First-principles data

We ran DFT (PBEsol) on Ba₄Nb₂O₉ [P6₃/m, No. 176] and found that its volume is 17 Å³/atom.